formula & symmetry & case & theory & remark & principal component of A(¹⁴N) with the smallest absolute value [MHz] & principal component of A(¹⁴N) with the second-largest magnitude [MHz] & largest-magnitude principal value of the ¹⁴N hyperfine tensor [MHz] & core contribution to A_iso(¹⁴N) [MHz] \\
\hline
wurtzite AlN & P63mc & Pt on Al's site, charge -1, spin 1, about Cs symmetry, nucleus: N with 3 Al at 1.82 to 1.85 Å and 1 Pt at 2.17 Å, 2.17 Å from the atom with the most spin, mean of 2 alike & DFT-HSE06 & - & 4.42 & 5.66 & 16.5 & -4.10 \\
monoclinic IGZO (InGaZnO4) & #10 & substitutional nitrogen impurity at the oxygen site complexed with a substitutional nitrogen impurity at the oxygen site, Ga and Zn ordered in rows, charge +1, spin 1/2, on the O site with 2 Ga and 2 Zn at a mean 1.99 Å and the O site with 2 Ga and 2 Zn at a mean 1.99 Å, about C2h symmetry, nucleus: N with 1 N at 1.39 Å, 1 Ga at 1.85 Å and 2 Zn at 2.27 to 2.29 Å, part of the defect and with the most spin, mean of 2 alike & DFT-HSE06 & - & -4.25 & -5.49 & 59.7 & -21.5 \\
4H-SiC & P63mc & Cl on C's site next to N on C's site, 4H polytype, charge -1, spin 1/2, on the hexagonal site of C and the hexagonal site of C, about C1 symmetry, nucleus: N with 3 Si at 1.75 to 1.78 Å, part of the defect, 3.54 Å from the atom with the most spin & DFT-HSE06 & - & 1.11 & 1.22 & 1.41 & -0.04 \\
wurtzite GaN & P63mc & As on N's site next to Mg on Ga's site, charge 0, spin 1/2, about C3v symmetry, nucleus: N with 4 Ga at 1.94 to 1.96 Å, 3.32 Å from the atom with the most spin, mean of 3 alike & DFT-HSE06 & - & 3.61 & 3.67 & 10.9 & -2.35 \\
HZO (HfZrO4) & #7 & substitutional magnesium impurity at the hafnium site complexed with a substitutional nitrogen impurity at the oxygen site, polar orthorhombic phase, Hf and Zr in alternate (001) planes, charge +2, spin 1/2, on the O site with 2 Hf and 1 Zr at a mean 2.11 Å, about C1 symmetry, nucleus: N with 2 O at 1.34 to 1.36 Å, 1 Mg at 2.30 Å and 1 Hf at 2.31 Å, part of the defect and with the most spin & DFT-HSE06 & - & -0.13 & -1.45 & 110 & -36.4 \\
anatase (titanium dioxide) & - & substitutional nitrogen impurity at the oxygen site complexed with a substitutional yttrium impurity at the titanium site, charge -1, spin 1/2, about C2v symmetry, nucleus: N with 2 Ti at 1.97 Å and 1 Y at 2.34 Å, part of the defect and with the most spin & DFT-HSE06 & this charge is never the stable one & -16.2 & -18.0 & 92.1 & -39.0 \\
α-quartz germanium dioxide & - & substitutional nitrogen impurity at the oxygen site complexed with a substitutional nitrogen impurity at the oxygen site, charge +1, spin 1/2, about C1 symmetry, nucleus: N with 1 N at 1.35 Å and 2 Ge at 1.95 to 1.96 Å, part of the defect and with the most spin & DFT-HSE06 & - & 2.76 & 3.93 & 81.8 & -26.4 \\
HfO2 & Pca21 & F on O's site next to N on O's site, charge +1, spin 1/2, on the O site with 3 Hf at a mean 2.10 Å and the O site with 3 Hf at a mean 2.10 Å, about C1 symmetry, nucleus: N with 3 Hf at 2.10 to 2.20 Å, part of the defect and with the most spin & DFT-HSE06 & the electron may be partly the host's own & -17.2 & -18.0 & 94.3 & -37.8 \\
zircon-type ZrSiO4 & - & substitutional lanthanum impurity at the zirconium site complexed with a substitutional nitrogen impurity at the oxygen site, charge 0, spin 1, about Cs symmetry, nucleus: N with 1 Si at 1.79 Å, 1 Zr at 2.29 Å and 1 La at 2.67 Å, part of the defect and with the most spin & DFT-HSE06 & the ground state is unsure & -20.7 & 40.9 & 42.9 & -41.4 \\
sinoite (disilicon dinitride oxide) & - & nitrogen antisite on the oxygen site complexed with an oxygen antisite on the nitrogen site, charge +1, spin 1/2, about C1 symmetry, nucleus: N with 3 Si at 1.70 to 1.74 Å, 2.68 Å from the atom with the most spin & DFT-HSE06 & - & 4.95 & 5.04 & 14.3 & -2.86 \\
c-boron nitride & - & boron antisite on the nitrogen site, charge -1, spin 1/2, about C3v symmetry, nucleus: N with 4 B at 1.55 to 1.57 Å, 2.64 Å from the atom with the most spin, mean of 3 alike & DFT-HSE06 & - & 3.13 & 3.14 & 8.58 & -1.26 \\
θ-alumina & - & substitutional nitrogen impurity at the oxygen site complexed with a vacant aluminum site, charge -3, spin 1/2, on the Al site with 4 O at a mean 1.77 Å and the O site with 3 Al at a mean 1.83 Å, about Cs symmetry, nucleus: N with 2 Al at 1.92 Å, part of the defect and with the most spin & DFT-HSE06 & - & -5.31 & -6.05 & 115 & -40.6 \\